First-principles data

According to r²SCAN molecular dynamics, one impact of a neutral 5 eV Ar atom on graphite (0001) (approach at 60° from perpendicular, extrapolated incoming path passing two first-layer C atoms at 1.74 and 1.03 Å, target temperature 0 K, depth increasing inward from the highest host atom) (remark: the total energy wasn't well conserved; one trajectory, not a mean) has a ΔE_pot at 1.3 fs of -0.03 eV, a ΔE_pot at 15.6 fs of -0.01 eV, a ΔE_pot at 28.6 fs of 0.11 eV, a ΔE_pot at 41.6 fs of 0.47 eV, a ΔE_pot at 57.2 fs of 0.94 eV and a ΔE_pot at 72.8 fs of 1.03 eV.
At the r²SCAN molecular dynamics level, one impact of a neutral 6.8 eV Xe atom on clean (111) surface of platinum (approach at 45° from perpendicular, extrapolated incoming path passing two first-layer Pt atoms at 1.59 and 1.69 Å, target temperature 0 K, depth increasing inward from the highest host atom) (remark: one trajectory, not a mean) shows a ΔE_pot at 395.2 fs of 0.96 eV.
According to r²SCAN molecular dynamics, the recoil ejection of F from the surface of Si(100)-(2×1):H surface (one H per dimer atom) after substitution of F for H at 1.7 sites/nm² (single recoil event of 6.778 eV, outermost F knocked outward at 0° to the surface normal, 1 F-Si bond to the substrate, 1.18 nm² supercell at 0 K) has a ΔE_pot at 6.78 fs of 1.53 eV, a ΔE_pot at 14.87 fs of 3.17 eV, a ΔE_pot at 23.87 fs of 4.25 eV, a ΔE_pot at 35.87 fs of 5.09 eV and a ΔE_pot at 49.37 fs of 5.54 eV.
At the r²SCAN molecular dynamics level, the recoil ejection of O from the surface of fluorinated monoclinic HfO2(001), with 7.6 bridging F per nm² (1.06 nm² slab at 0 K, O launched at 12.16 eV along the outward normal from 1.71 Å below the top atom, 3 bonds to substrate Hf, single run) shows a ΔE_pot at 45.47 fs of 9.92 eV, a ΔE_pot at 58.73 fs of 10.36 eV and a ΔE_pot at 74.39 fs of 10.71 eV.
At the r²SCAN molecular dynamics level, one impact of a neutral 15 eV He atom on bare W(100) (incident along the normal, on a line that passes 0.70 Å from W at the top and 1.57 Å from W 1.5 Å below the top, slab at 0 K, depths below the host's highest atom, negative above it) (remark: one trajectory, not a mean) shows a ΔE_pot at 0.5 fs of 0.03 eV, a ΔE_pot at 2.9 fs of 0.10 eV, a ΔE_pot at 5.3 fs of 0.26 eV, a ΔE_pot at 7.8 fs of 1.29 eV, a ΔE_pot at 11.1 fs of 10.07 eV and a ΔE_pot at 14 fs of 2.27 eV.
According to r²SCAN molecular dynamics, one impact of a neutral 35 eV Ar atom on rearranged form of amorphous SiO2 with F (perpendicular impact on a slab at 0 K, lateral offsets of 0.56 Å from F lying 1.4 Å below the uppermost host atom and 0.92 Å from Si lying 2.3 Å below it, depth negative above that atom) (remark: the total energy wasn't well conserved; one trajectory, not a mean; a learned potential made the glass) has a ΔE_pot at 495.9 fs of 13.61 eV and a ΔE_pot at 537.9 fs of 13.39 eV.
At the r²SCAN molecular dynamics level, one impact of a neutral 25 eV Ar atom on rearranged form of amorphous Si3N4 with F and NH (incident along the normal, aimed at a point 0.1 Å from the highest Si atom, on a line that passes 0.69 Å from F 0.6 Å above the top and 0.10 Å from Si 0.8 Å below the top, slab at 0 K, depths below the host's highest atom, negative above it) (remark: one trajectory, not a mean; a learned potential made the glass) shows a ΔE_pot at 64.7 fs of 16.36 eV, a ΔE_pot at 102.2 fs of 15.99 eV, a ΔE_pot at 118.7 fs of 14.05 eV, a ΔE_pot at 135.2 fs of 13.64 eV, a ΔE_pot at 167.8 fs of 13.00 eV and a ΔE_pot at 209.2 fs of 11.37 eV.
At the r²SCAN molecular dynamics level, one impact of a neutral 50 eV Ar atom on Si0.5Ge0.5(100)-(2×1):Cl surface with one Cl bonded to each dimer atom (incident along the normal, aimed at a point 0.1 Å from the middle of the widest gap between the top atoms, on a line that passes 1.85 Å from Ge 1.2 Å below the top and 0.23 Å from Ge 2.5 Å below the top, slab at 0 K, depths below the host's highest atom, negative above it) (remark: one trajectory, not a mean) shows a ΔE_pot at 26.1 fs of 1.16 eV, a ΔE_pot at 30.4 fs of 3.66 eV, a ΔE_pot at 41.2 fs of 34.23 eV, a ΔE_pot at 88.1 fs of 25.84 eV, a ΔE_pot at 156.6 fs of 18.38 eV and a ΔE_pot at 201.6 fs of 14.36 eV.
At the r²SCAN molecular dynamics level, the recoil ejection of Cl from the surface of initially bare TiN(100), then modified (N replaced by 3 Cl: 1.4 per nm²) (kick along the outward normal to the Cl atom, which has 1 Cl-Ti bond to the surface and is outermost, 0.71 nm² cell at 0 K, one trajectory after a recoil of 4.37 eV) (remark: the fragment may still share charge with the slab where its flight was stopped) shows a ΔE_pot at 10.64 fs of 0.70 eV, a ΔE_pot at 23.6 fs of 1.71 eV, a ΔE_pot at 39.05 fs of 2.48 eV, a ΔE_pot at 55.89 fs of 2.83 eV and a ΔE_pot at 72.73 fs of 2.86 eV.
At the r²SCAN molecular dynamics level, one impact of a neutral 50 eV Ar atom on initially bare Cu(111), after adding 9.1 Cl per nm² (incident along the normal, aimed at a point 0.1 Å from the middle of the widest gap between the top atoms, on a line that passes 0.09 Å from Cu 0.5 Å below the top and 1.39 Å from Cu 2.5 Å below the top, slab at 0 K, depths below the host's highest atom, negative above it) (remark: the pseudopotentials make the closest collision's repulsion too high; one trajectory, not a mean) shows a ΔE_pot at 140 fs of 23.23 eV.
According to r²SCAN molecular dynamics, one impact of a neutral 5 eV F atom on clean (110) surface of molybdenum (launched straight down at a 0 K slab, toward a spot 0.1 Å from the highest Mo atom, on a line 0.10 Å from a top Mo and 1.47 Å from another Mo 2.1 Å below the top, depths counted down from the highest host atom, negative values lying above it) (remark: the total energy wasn't well conserved; one trajectory, not a mean) has a ΔE_pot at 75.1 fs of 2.01 eV.
According to r²SCAN molecular dynamics, the recoil ejection of F from the surface of fluorinated α-Al2O3(1-102), with 8.2 terminal F and 8.2 bridging F per nm² (kick along the outward normal to the F atom, which has 1 F-Al bond to the surface and lies 0.01 Å below the highest atom, 1.22 nm² cell at 0 K, one trajectory after a recoil of 8.636 eV) has a ΔE_pot at 6 fs of 1.94 eV, a ΔE_pot at 13.19 fs of 4.05 eV, a ΔE_pot at 20.64 fs of 5.33 eV, a ΔE_pot at 32 fs of 6.18 eV, a ΔE_pot at 46.33 fs of 6.89 eV and a ΔE_pot at 63.42 fs of 7.50 eV.